- NbAu4 (space group I4/m): GGA-PBEsol density of states within about 0.2 eV of the Fermi energy 0.918 states/eV per atom, polycrystalline shear modulus in the Voigt-Reuss-Hill approximation 31.84 GPa, modulus of elasticity (Hill average) 90.47 GPa, c11 224.1 GPa, c12 176.4 GPa, c13 173.5 GPa